First-principles data

TaNb2P3 (I41md); GGA-PBEsol; ΔEf: -1.08 eV per atom
Te₄As₃PCl₄ (No. 156); rVV10; ΔEf: -0.40 eV per atom
Y₃Ag₄InO₈ (No. 166); GGA-PBEsol; ΔEf: -1.97 eV per atom
LuRu₂P₂ (No. 139); HSE; ΔEf: -1.22 eV per atom
Ta₄Nb₃ (No. 139); r²SCAN; ΔEf: 0.00 eV per atom
Zr4Ta4SiGe3 (Amm2); rMS-RPBEl (remark: doubtful: it includes the strain energy of another functional's geometry); ΔEf: -0.70 eV per atom
BaCu₂GaS₄ (No. 121); r²SCAN; ΔEf: -1.00 eV per atom
Ga₂SiSe (No. 122); DFT-LDA; ΔEf: -0.22 eV per atom
AlGaTe₃ (No. 11); HSE06+D3(BJ); ΔEf: -0.33 eV per atom
Zr2NbC2 (C2/c); TM (remark: doubtful: it includes the strain energy of another functional's geometry); ΔEf: -0.79 eV per atom
BaMg3La2 (P4/mmm); HSE (remark: doubtful: it includes the strain energy of another functional's geometry); ΔEf: -0.12 eV per atom
Hf₃NbCN₃ (No. 107); GGA-PBEsol; ΔEf: -1.54 eV per atom
Nb₂Ru₃Sn₂ (No. 160); DFT-LDA; ΔEf: -0.30 eV per atom
Ti₂NbTa₃N₆ (No. 146); r²SCAN; ΔEf: -1.26 eV per atom
BiSbSe₃ (No. 31); PET-OMat-S+D3(BJ) (machine-learned potential); ΔEf: -0.32 eV per atom
PdAuCoSn₂ (No. 156); PET-OMat-S (machine-learned potential); ΔEf: -0.16 eV per atom
MgCd3Se2S2 (Cmm2); r²SCAN; ΔEf: -0.98 eV per atom
RhAlCl₆ (No. 5); r²SCAN (remark: doubtful: it includes the strain energy of another functional's geometry); ΔEf: -1.32 eV per atom
Pt2AuZn (Pmm2); WC (remark: doubtful: it includes the strain energy of another functional's geometry); ΔEf: -0.20 eV per atom
MgCdZnSe₂S (No. 1); HSE; ΔEf: -1.04 eV per atom
BaAlF6 (Fm-3m); HSE; ΔEf: -3.14 eV per atom
La₃ScS (No. 221); HSE; ΔEf: -0.75 eV per atom
Ag2ZnGeTe4 (I-42m); DFT-LDA; ΔEf: -0.08 eV per atom
Nb₂VZn (No. 123); HSE (remark: doubtful: it includes the strain energy of another functional's geometry); ΔEf: -0.03 eV per atom